{"formula": "MnNiSn", "sg": "F-43m, no. 216", "case": "(110) face, slab thickness = 10.2 Å", "xc": "r2SCAN+rVV10", "γ_surf [J/m²]": 1.5}
{"formula": "Zn3Al2Se6", "sg": "R3, no. 146", "case": "selenium-site bismuth (Bi_Se) (site 1 of 4), substitution level 1/24", "xc": "r2SCAN", "calculated largest gap near E_F [eV]": 1.635, "calculated gap between the highest occupied and lowest unoccupied levels [eV]": 0.000}
{"formula": "CuAl5", "sg": "P-6m2, no. 187", "case": "neutral vacancy on the aluminum sublattice (V_Al) (site 2 of 3), 24-atom supercell, Cu-rich conditions", "xc": "GAM", "ΔE_f [eV]": 2.1}
{"formula": "Pb6SSe3Te2", "sg": "C2/m, no. 12", "xc": "PET-OMat-S (machine-learned potential)", "modulus of rigidity (Hill average) [GPa]": 21.14, "isotropic Young's modulus in the Voigt–Reuss–Hill (VRH) scheme [GPa]": 54.20, "ν (Hill average)": 0.282}
{"formula": "B2NP", "sg": "Pmn21, no. 31", "case": "(100) face, slab thickness = 4.3 Å", "xc": "HISS", "ionization energy [eV]": 6.8}
{"formula": "Ti3In", "sg": "I4/mmm, no. 139", "case": "(100) face, slab thickness = 6.0 Å", "xc": "r2SCAN", "γ_surf [J/m²]": 1.8}
{"formula": "BeZn3Se4", "sg": "I-42m, no. 121", "case": "(100) face, slab thickness = 13.8 Å", "xc": "WC", "remark": "doubtful: it includes the strain energy of another functional's geometry", "γ_surf [J/m²]": 1.2}
{"formula": "Li3AgCu2P2S8", "sg": "C2, no. 5", "xc": "PET-OMat-S+D3(BJ) (machine-learned potential)", "atomic volume [Å³ per atom]": 18}